Calculated properties

Si–N bond cleavage by aqueous H2PO4⁻ in the silicon nitride cluster model Si(NHSiH3)2(OH)-NHSiH3, 3 further explicit waters, etchant at 1 mol/L, associative path by ωB97M-V/SMD//B3LYP-D4 (remark: this method missed its lab check; ωB97M-V's Si-N barriers are far below those from measured etch rates) -> Gibbs energy of activation at 25 °C taken as the largest increase from the reactants or any preceding minimum 53.3 kJ/mol, log10 of the Eyring rate constant per bond (s⁻¹) at 25 °C and 1 M etchant 3.5, Eyring log(k_2/M⁻¹ s⁻¹) per bond at 25 °C and infinite dilution 3.5
TiN(100) (clean surface), reaction MoCl5 → MoCl4* + Cl* at a full inhibitor layer of thiophene (bound by thiophene → C4H3S* + ½ H2; 3.9 per nm²), less one molecule per cell,, 1.78 nm² cell, gas at 10 Pa by transition-state theory on rev-vdW-DF2//r2SCAN+rVV10 (remark: not checked against measurements; its electronic state is in doubt; the product can fall back, so it assumes a further step that takes 1 s; with estimated vibrations) -> lg(r_net / s⁻¹) per site, competing pathways excluded, T = 250 °C 1.9, lg(r_net / s⁻¹) per site, competing pathways excluded, T = 400 °C 1.6, lg(r_net / s⁻¹) per site, competing pathways excluded, T = 550 °C 1.4
gas-phase reaction SnH3(NCO) → SnH3 + NCO by PBE0-D3(BJ) -> Sn-L bond length in the reactant (L = leaving ligand, bound through N) 2.025 Å, total Wiberg-Mayer bond index to the leaving ligand 0.72, relaxed force constant (1/compliance constant) of the scissile bond 255 N/m, Σq_Bader over the atoms of the leaving ligand, reactant state -0.68 e, D_e (frozen fragment geometries) 390 kJ/mol
Ru_W in free-standing monolayer 2H-WSe2 by rev-vdW-DF2 (remark: a lower bound, as the guest's own compounds aren't counted; not checked against measurements) -> formation energy E_f of the neutral defect in the W-rich limit, relative to hcp Ru 1.98 eV, formation energy E_f of the neutral defect in the Se-rich limit, relative to hcp Ru 0.50 eV